Calculated properties

Si(111) with one H atom bonded to every first-layer Si atom, reaction Si-H* + HfCl4 → Si-HfCl3* + HCl (ligand exchange on a hydrogen-ended surface), surface cell area 1.15 nm² by transition-state theory on HSE06-D3(BJ)//r2SCAN+rVV10 (remark: not checked against measurements) -> log10(rate/s⁻¹) per free site from the gas at 1 Torr, 100 °C -17.8, log10(rate/s⁻¹) per free site from the gas at 1 Torr, 200 °C -13.7, log10(rate/s⁻¹) per free site from the gas at 1 Torr, 300 °C -11.0, log10(rate/s⁻¹) per free site from the gas at 1 Torr, 400 °C -9.1, log10 of the rate constant in s⁻¹ from the adsorbed state at 100 °C -13.2, log10 of the rate constant in s⁻¹ from the adsorbed state at 200 °C -7.8
a-SiO₂ (4.1 OH/nm²), etch step (*O)3SiF + Cl2(g) → (*O)2SiClF + *OCl (Cl2 breaking the Si-O back bond), attack on the 1.63 Å bond of the Si with pre-reaction bonds to F (1.58 Å) and O (1.60, 1.61, 1.63 Å), in a cell of 1.45 nm² by transition-state theory on HSE06-D3(BJ)//r2SCAN+rVV10 (remark: r2SCAN+rVV10 missed its lab check on barriers; a lower path may exist; one patch of a glass that a learned potential made; one site of one small amorphous model; the reference surface relaxed to a lower form; the surface is metastable, as it has a lower form) -> log10(r/s⁻¹) for barrier crossing per vacant site from the gas at 1 Torr and 25 °C -49.6, log10(r/s⁻¹) for barrier crossing per vacant site from the gas at 1 Torr and 250 °C -27.2, log10(r/s⁻¹) for barrier crossing per vacant site from the gas at 1 Torr and 600 °C -15.1, log10 of the rate constant in s⁻¹ for reaction from the adsorbed state at 25 °C -46.6, log10 of the rate constant in s⁻¹ for reaction from the adsorbed state at 250 °C -21.4, log10 of the rate constant in s⁻¹ for reaction from the adsorbed state at 600 °C -8.0
Si(001)-(2×1):H, reaction Si3H8(g) + H* → Si2H5* + SiH4(g) (exchange with a surface group; the molecule's Si atom gives one of its own H atoms to the leaving group, and takes the surface's) at a surface Ge atom next to Si, surface cell area 2.36 nm² by transition-state theory on rev-vdW-DF2//r2SCAN+rVV10 (remark: not checked against measurements) -> log10(rate/s⁻¹) per free site from the gas at 1 Torr, 400 °C -8.5, log10(rate/s⁻¹) per free site from the gas at 1 Torr, 600 °C -6.2, log10(rate/s⁻¹) per free site from the gas at 1 Torr, 800 °C -4.7, log10(rate/s⁻¹) per free site from the gas at 1 Torr, 1000 °C -3.6, log10 of the rate constant in s⁻¹ from the adsorbed state at 400 °C 0.5, log10 of the rate constant in s⁻¹ from the adsorbed state at 600 °C 3.4